DFT results

Compound & Symmetry & Method & ε$_{1}$ at 633 nm & Imaginary part of the relative permittivity at 633 nm \\
\hline
SrIr$_{3}$Cu$_{2}$ & P6/mmm, no. 191 & DFT (r2SCAN) & -8.6 & 24 \\